At the r2SCAN+rVV10 level, the platinum tetrafluoride (110)/strontium tungstate (101) interface shows an ideal work of separation of 1.26 J/m^2, a shortest interfacial contact distance of 1.96 Å and an interface dipole potential of 2.48 eV. At the r2SCAN+rVV10 level, the yttrium monosilicide (111)/cadmium telluride (110) interface shows a shortest interfacial contact distance of 2.59 Å and an interface dipole potential of -0.74 eV. At the r2SCAN+rVV10 with HSE06 band edges level, copper diselenide (010) on rubidium tetrachlorozincate (010) (remark: this method failed a lab check: a barrier's change between two metals on one substrate) shows a barrier height ΦBn of 3.07 eV and a barrier height ΦBp of 2.89 eV. According to r2SCAN+rVV10, the YRh₂ (110)/zirconium triselenide (001) interface has a shortest interfacial contact distance of 2.54 Å and an interface dipole potential of -0.80 eV. At the r2SCAN+rVV10 with HSE06 band edges level, MnGa (110) on CaMg₂Sb₂ (0001) (remark: this method failed a lab check: a barrier's change between two metals on one substrate) shows a barrier height ΦBn of 0.62 eV and a barrier height ΦBp of 0.55 eV. At the r2SCAN+rVV10 with HSE06 band edges level, nickel (001) on top of yttrium phosphate (100) shows a barrier height ΦBn of 3.70 eV. According to r2SCAN meta-GGA, B_Ge at the Al(001)/Ge(001) interface (sheet concentration of 1.55×10¹⁴ atoms/cm²) (remark: an idealized interface; this method failed its lab check) has an energy of the substitutional solute deep inside the Ge region, relative to the primary interface site of 0.35 eV, an energy for Ge-site substitution in the sixth atomic plane of Ge with respect to the main interfacial site of 0.21 eV, an energy difference ΔE (substitutional site in the 3rd Ge atomic plane minus main interfacial site) of 0.00 eV, an E_rel (substitutional, Ge atomic layer 2, main interface site = 0) of 0.26 eV, an energy on the substitutional site in the first atomic layer of Ge relative to the main interface site of 0.29 eV and a ΔE (main interface site → interstitial site in Al interior) of 0.66 eV. At the r2SCAN+rVV10 level, titanium (0001) on top of molybdenum mononitride (101̄0) shows a vertical distance across the interface of 1.00 Å. At the r2SCAN meta-GGA level, Ti3Sb on ZnTe(110) shows an interface energy of 0.32 J/m^2. At the r2SCAN+rVV10 level, P63/mcm Nb5N6(0001) on Pnnm OsAs2(010) (remark: this method failed a lab check: work of separation) shows an ideal work of separation of 1.93 J/m^2. According to r2SCAN with HSE06 band edges, a vanadium aluminum carbide/AlGaSb₂ (001) stack (remark: this method failed its lab check) has a barrier height ΦBn of 0.27 eV and a barrier height ΦBp of 0.58 eV. According to r2SCAN with HSE06's opening, amorphous SiO2/largely crystalline HfO2 with an oxide layer of 75% Ga and 25% Nd (remark: a learned potential made the glass; 4f levels left out) has a calculated band gap of the slab of 4.878 eV.